Simulation summary

crystal, symmetry, theory, result
CsRbTl2Hg2S4, "P2, no. 3", r²SCAN, mean distance from Cs to its 8 nearest neighbours 3.709 Å; mean distance from Rb to its 8 nearest neighbours 3.680 Å
Cs3RbC4N4, "Fmm2, no. 42", HSE, mean distance from Cs to its 8 nearest neighbours 3.422 Å